Calculated properties

binary-encounter-Bethe (BEB) theory on Hartree-Fock orbitals with an ωB97M-V threshold run on gaseous WOF4, name: tetrafluorooxotungsten (remark: not checked against measurements; Hartree-Fock's electronic state may differ from DFT's) finished: rate coefficient for ionization by electron impact (Maxwell–Boltzmann distribution, k_BT_e = 2 eV) = 1.4e-17 m³/s, rate coefficient for ionization by electron impact (Maxwell–Boltzmann distribution, k_BT_e = 3 eV) = 2.5e-16 m³/s, rate coefficient for ionization by electron impact (Maxwell–Boltzmann distribution, k_BT_e = 5 eV) = 3.2e-15 m³/s, rate coefficient for ionization by electron impact (Maxwell–Boltzmann distribution, k_BT_e = 10 eV) = 2.9e-14 m³/s